Computed values

Calculations on Cu₂GePbS₄ (I4̄) ((001) biaxial strain, ε = -2.4%) with WC yield an electron band mass of 0.44 m_e.
With r²SCAN, we obtain for AlIn₃N₆Sc₂ (Pm) an electron band mass of 0.41 m_e.
Calculations on T2-MgAl2C2 (P-3m1) with GGA-PBE yield an electron band mass of 0.36 m_e.
With r²SCAN, we obtain for AlGa3N4 (P3m1) (-0.75% uniaxial strain along [11-20]) an electron band mass of 0.22 m_e.
Calculations on N₂ScY (Cm) with LAK (remark: doubtful) yield an electron band mass of 0.24 m_e.
Calculations on ordered Sc₀.₈Ga₀.₂N (C2/m) with GGA-PBE yield an electron band mass of 0.31 m_e.
Calculations on Cd5SSe2Te2 (Imm2) with r²SCAN yield an electron band mass of 0.10 m_e.
Calculations on alpha-AlNaO₂ (R3̄m) ((0001) biaxial strain, ε = -2.4%) with GGA-PBE yield an electron band mass of 0.40 m_e.
Calculations on Ga3Al3P5As (P3m1) with RPBE (remark: doubtful) yield an electron band mass of 0.17 m_e.
Calculations on ordered Sn₀.₅Ge₂.₅N₄ (F4̄3m) (uniaxial [001] strain of -1.6%) with GLLB-SC yield an electron band mass of 0.16 m_e.
Calculations on ordered LiTa₀.₅Nb₀.₅O₃ (R3̄) ((0001) biaxial strain, ε = +2%) with GGA-PBE yield an electron band mass of 0.61 m_e.
With GLLB-SC, we obtain for a sheet of ordered GeS₀.₂₅Se₀.₂₅Te₀.₅ an electron band mass of 0.32 m_e.
Calculations on AlO₇ScSi₂ (C2) with GGA-PBEsol yield an electron band mass of 1.51 m_e.
With BLYP, we obtain for GeSiO4 (P321) (at 9 GPa) an electron band mass of 0.53 m_e.
With GGA-PBE, we obtain for O₆PbSrTi₂ (Pmm2) (remark: doubtful) an electron band mass of 0.66 m_e.
With GGA-PBEsol, we obtain for MgO₃Si (C2/m) an electron band mass of 0.39 m_e.
Calculations on C₃Si₂ (I4̄m2) (uniaxial ε_[001] = +2.4%, ε⊥ = 0) with GFN1-xTB (tight binding) yield an electron band mass of 0.55 m_e.
With GGA-PBE, we obtain for CdCsF₂I (Pmmm) ((001) biaxial strain, ε = -1%) an electron band mass of 0.37 m_e.
With DFT-LDA, we obtain for BeO₄S (F4̄3m) an electron band mass of 0.71 m_e.
With PBE+D3(BJ), we obtain for ordered GaSe₀.₈₇₅S₀.₁₂₅ (Cm) an electron band mass of 0.13 m_e.
Calculations on Mg₃SSeTe (P3m1) (pressurized to 2 GPa) with WC yield an electron band mass of 0.21 m_e.
Calculations on fluorite CeO₂ ((111) biaxial strain, ε = -1%) with GGA-PBEsol (remark: doubtful) yield an electron band mass of 3.22 m_e.
Calculations on S₅Se₂Zn₇ (I4̄m2) (applied [001]–[100] shear of +3.38%) with PBEsol+D3 yield an electron band mass of 0.15 m_e.
With r²SCAN, we obtain for Br₄KSc (Cmmm) (remark: doubtful) an electron band mass of 1.87 m_e.
With GFN1-xTB (tight binding), we obtain for ordered MoS₀.₇₅SeTe₀.₂₅ (Pm) (remark: doubtful: it relaxed to a cell whose proportions differ from the given one's by over 8%) an electron band mass of 0.99 m_e.
Calculations on MgCdZnO3 (Cm) (at 4 GPa) with GGA-PBEsol yield an electron band mass of 0.19 m_e.
Calculations on MgCd2Zn3Se6 (P31m) (+1.2% uniaxial strain along [1-100]) with PBE+U yield an electron band mass of 0.13 m_e.
With GGA-PBE, we obtain for BaSrTi2O6 (Fm-3m) (+4.5% shear strain between [110] and [001]) an electron band mass of 0.59 m_e.
With GGA-PBEsol, we obtain for Pb2HfTiO6 (Amm2) (remark: doubtful) an electron band mass of 0.30 m_e.
With GGA-PBE, we obtain for a sheet of Bi₂STe₂ (isotropic in-plane strain of +4%) an electron band mass of 0.09 m_e.
With GGA-PBE, we obtain for ordered In₀.₂₅Ga₀.₂₅Al₀.₅N (P3m1) an electron band mass of 0.19 m_e.
Calculations on orthorhombic S₂Si ((001) plane strained biaxially by +2.4%, remaining dimensions unchanged) with PBE+D3(BJ) yield an electron band mass of 0.93 m_e.